First-principles data

C-type yttrium(III) oxide, point defect Cl_{O}, charge -1, spin 1, about C1 symmetry, nucleus: Y with 5 O at 2.18 to 2.45 Å and 1 Cl at 2.66 Å, with the most spin / HSE06 (remark: hardly checked against measurements for such a metal; the orbital term is left out, and may be large; the isotropic part lacks core polarization) / smallest-magnitude principal component of A(⁸⁹Y): -41.5 MHz / ⁸⁹Y principal hyperfine coupling constant (intermediate in magnitude): -42.4 MHz / ⁸⁹Y principal hyperfine coupling constant (largest in magnitude): -49.2 MHz